Simulation summary

DFT (r2SCAN) gives Zr2Ti19Al39 (space group Pmm2) a net spin moment of 0.02 Bohr magnetons per atom.

DFT (r2SCAN) gives Y8HfN11 (space group Cmm2) a mean atomic volume of 14.5 A^3/atom.

DFT (r2SCAN) gives calcium sulfide(10-18) surface (space group P63/mmc) (remark: may be polar) a surface formation energy of 1.02 J/m^2.

DFT (r2SCAN) gives In2SiO5 (space group C2/c) a mean atomic volume of 12.5 A^3/atom.

DFT (r2SCAN) gives Li3CuGa2Al2Ge8N16 (space group Pm) a G-modulus of 103 GPa and a Young's modulus of 258 GPa.

r2SCAN+rVV10 gives Bi8PdO8Br12 (space group C2/m) a B0 of 43 GPa.

r2SCAN+U+rVV10 gives TiOsO3 (space group R-3) a B0 of 256 GPa.

DFT (r2SCAN) predicts that Ir2Si (space group P4/nmm) has a mass density of 15.96 g/cc, an energy above the lowest-energy combination of other phases of 298 meV per atom, a cohesive energy of the solid of 6.57 eV/atom and a N(EF) of 0.89 per eV per atom. When Ir2Si (Pnma) is measured, the density is 17.066 g/cm³ (X-ray).

r2SCAN+rVV10 predicts that HgZnBeTe3(011) surface (space group C2221) has a surface formation energy of 0.41 J/m^2.

DFT (r2SCAN) gives CaMgGeO4 olivine a G-modulus of 55 GPa and a Young's modulus of 139 GPa.

an estimate of Ce³⁺'s light (r2SCAN+U ΔSCF and a learned potential's force constants) gives Ba3Sc2O5Cl2 (space group I4/mmm) a predicted Stokes shift ΔS of the Ce³⁺ activator of 0.74 eV and a predicted full width at half maximum of each of the two Ce³⁺ emission sub-bands at 300 K of 333 meV.

DFT (r2SCAN) gives LiNbO3-type PbZnO3(11-20) surface a surface formation energy of 1.15 J/m^2.